Calculations on the etch step (*O)2SiF2 + HF(g) + HF(g) → (*O)SiF3 + *OH + HF(g) (HF breaking the Si-O back bond, with a second HF as the proton's relay; once the site has reacted with 1 HF) on a-SiO2, surface OH number density = 4.1 per nm² (Si site, starting bonds (Å): F 1.57, F 1.57, O 1.61, O 1.61, cell 1.45 nm²) with ωB97M-V//r2SCAN+rVV10 with a CCSD(T) cluster correction (remark: r2SCAN+rVV10 missed its lab check on barriers; one patch of a glass that a learned potential made; one site of one small amorphous model; the surface is metastable, as it has a lower form) yield an intrinsic barrier from the adsorbed state of 1.51 eV, a transition-state energy relative to the separated reactants of 0.44 eV and an ETS − E_products(ads) of 1.26 eV.

With RPBE//r2SCAN+rVV10, we obtain for the etch step (*Si)SiH3 → *SiH + SiH2(g) (SiH2 leaving) on Si(111) terminated with one H per outermost Si atom (1.15 nm² surface cell) (remark: r2SCAN+rVV10 missed its lab check on barriers; a structure isn't fully relaxed; no saddle was found) an energy barrier of 2.44 eV.